## Sc2InO (scandium indium oxide) [R-3m], P = 1.5 GPa
r2SCAN meta-GGA results
DOS within ~0.2 eV of E_F: 0.295 states/eV per atom
Fermi-surface average of v_F: 5.076 10⁵ m/s